Computed values

Cd2PCl [R3m], (11-20) slab, 8.6 Å film
functional: DFT-LDA
ionization potential: 5.59 eV

antifluorite Mg2Ge [Fm-3m]
functional: DFT (PBEsol)
calculated gap between filled and empty levels: 0.068 eV

wurtzite GaN, neutral nitrogen vacancy (V_N), 36-atom cell, Ga-rich
functional: DFT (PBEsol)
formation energy: 2.73 eV

rutile GeO2, (100) slab, 6.6 Å film
functional: rSCAN
electron affinity: 6.05 eV

NbZrTiN3 [Fmm2]
functional: revPBE
calculated band gap: 0.00 eV

Bi4Sb2Se3Te6 [Cm]
functional: PET-OMAD-S+D3(BJ) (machine-learned potential)
formation energy: -0.24 eV per atom

Hg3Zn2CdS3Se3 [P31m], (10-10) surface, 6.2 Å film
functional: DFT (r2SCAN)
surface energy: 0.28 J/m²

ilmenite-type MnGeO3 [R-3], neutral Ge vacancy, 40-atom cell
functional: DFT (PBEsol)
mean outward shift of the defect site's first shell of neighbours: 0.227 Å
largest shift of a host atom: 0.425 Å

Ni3CuSn2 [P-6m2], (11-20) surface, 6.5 Å film
functional: DFT (PBE)
work function: 4.47 eV

fcc Ir
functional: DFT (PBE)
density of states within about 0.4 eV of the Fermi level: 0.919 states/eV per atom

ordered In0.5Ga0.5As [P3m1], (11-20) slab, 6.3 Å film
functional: DFT (PBE)
mean distance to the nearest neighbour: 2.524 Å
distance between the film's outermost nuclei: 4.822 Å
shortest distance between two atoms: 2.449 Å

rock-salt MgO, (110) slab, 10.4 Å film
functional: HSE06@PBE
calculated smallest direct gap: 3.684 eV
observed: bulk MgO (rocksalt, Fm-3m): band gap = 7.77 eV (300 K)